monoclinic K2PaNpSe4 in #10
functional: r2SCAN+rVV10
E_f: -1.68 eV per atom

hexagonal Rb2K3AgP2 in #194
functional: r2SCAN+rVV10
E_f: -0.36 eV per atom

triclinic TlCdCo2Br8 in #2
functional: r2SCAN+U+rVV10
E_f: -0.66 eV per atom

rhombohedral Cs4K3NaF8 in #166
functional: r²SCAN
E_f: -2.84 eV per atom

tetragonal Ce3Zn22 in #141
functional: r²SCAN
E_f: -0.29 eV per atom

monoclinic La6FeCu2 in #14
functional: r²SCAN
E_f: 0.05 eV per atom

monoclinic CaFe5As3 in #11
functional: r²SCAN
E_f: -0.32 eV per atom

monoclinic Pd3Au2In4 in #12
functional: r²SCAN
E_f: -0.39 eV per atom

hexagonal Mo2MnFe3 in #194
functional: r²SCAN
E_f: 0.14 eV per atom

orthorhombic Hf2ZrIr2CuAl3 in #38
functional: r²SCAN
E_f: -0.82 eV per atom

Ac2ScVO6 in P21/c
functional: r2SCAN+U
E_f: -3.58 eV per atom

monoclinic PbPaCl6 in #12
functional: r2SCAN+rVV10
E_f: -1.93 eV per atom

triclinic CaLa2CrO6 in #2
functional: r2SCAN+U
E_f: -3.20 eV per atom

Ca2PtSb2 in C2/m
functional: r2SCAN+rVV10
E_f: -1.02 eV per atom

RbBiSnBr6 in P312
functional: r2SCAN+rVV10
E_f: -1.07 eV per atom

Rb2ThBr5Cl in I4mm
functional: r2SCAN+rVV10
E_f: -2.08 eV per atom

monoclinic CaTi2WO8 in #12
functional: r²SCAN
E_f: -2.98 eV per atom

monoclinic YCuSnSe3 in #11
functional: r2SCAN+rVV10
E_f: -1.07 eV per atom

hexagonal CaMo6Te6 in #174
functional: r2SCAN+rVV10
E_f: -0.49 eV per atom

trigonal TlSnVBr6 in #149
functional: r2SCAN+U+rVV10
E_f: -0.92 eV per atom

cubic HfZrRhCu in #216
functional: r²SCAN
E_f: -0.47 eV per atom

triclinic BaCd2Si3O9 in #2
functional: r²SCAN
E_f: -2.66 eV per atom

hexagonal niobium(III) nitride in #189
functional: r²SCAN
E_f: -1.34 eV per atom
lab value: NbN (phase not stated): formation enthalpy = -236.4 kJ/mol, or -1.225 eV/atom (298.15 K)

Y2Au2Sn in P4/mbm
functional: r²SCAN
E_f: -0.92 eV per atom